DFT results

LDA run on RuPt₃Ni₄Si₈ [Pm] finished: mean density of states in a window of roughly ±0.4 eV centred on EF = 0.295 states/eV per atom